DFT results

r2SCAN+rVV10 predicts that Cs2NaScI6 in Fm-3m has a D_calc of 4.34 g/cm3, an energy above the lowest-energy combination of other phases of 14 meV per atom and a cohesive energy of 3.17 eV/atom.